At the r²SCAN level, CuDy2Ge6 [Amm2, orthorhombic] shows an electrons per atom (filled shells, Ge 4p) of 2.7 and a band centre from the Fermi level (filled shells, Ge 4p) of -3.57 eV.